With r2SCAN+U, we obtain for AlMoO₃ (C2/c, #15) (remark: without scattering by spins) a lattice thermal conductivity along the a axis at 300 K from the Boltzmann transport equation with r2SCAN+U of 23.01 W m-1 K-1, a lattice thermal conductivity along the b axis at 300 K (BTE, r2SCAN+U) of 20.60 W m-1 K-1, a r²SCAN+U Boltzmann transport lattice thermal conductivity κ_lat along [001] at 300 K of 23.02 W m-1 K-1, a maximum directional κ_L at 300 K from the r2SCAN+U phonon Boltzmann transport equation of 24.06 W m-1 K-1 and an average κ_L at 300 K without isotope scattering (r2SCAN+U, phonon BTE) of 22.42 W m-1 K-1. Calculations on Sr₆ZrO₈ (Fm3̄m, #225) with Boltzmann equation in r2SCAN yield an off-diagonal share of κ_lat at 300 K with the r2SCAN meta-GGA of 7.66 %, a max-to-min anisotropy ratio of the phonon thermal conductivity at 300 K from r²SCAN BTE calculations of 1.00, a smallest principal value of the lattice thermal conductivity tensor at 300 K from the Boltzmann transport equation with r²SCAN of 4.79 W m-1 K-1, a r2SCAN average phonon linewidth-to-frequency ratio at 300 K of 2.9 % and a κ_l,avg (300 K, phonon BTE, r2SCAN) of 4.79 W m-1 K-1.